Simulation summary

Q: What does HSE06 give for a regular Si-Si bond with added H and NH2 near the interface of nitrided SiO2 on Si(001) (at a depth of 1.2 Å in the Si from interface 1) (remark: one site in one model; a lower structure may be missing; not checked against measurements)?
A: The binding energy (positive if bound) relative to a free H atom and a free NH2 radical (charge 0 before and after) is 4.60 eV, the binding energy (positive if bound) relative to a free H atom and a free NH2 radical (Fermi level at the VBM of Si) is 4.60 eV, the binding energy (positive if bound) relative to a free H atom and a free NH2 radical (Fermi level at mid-gap of Si) is 4.60 eV and the binding energy (positive if bound) relative to a free H atom and a free NH2 radical (Fermi level at the CBM of Si) is 4.60 eV.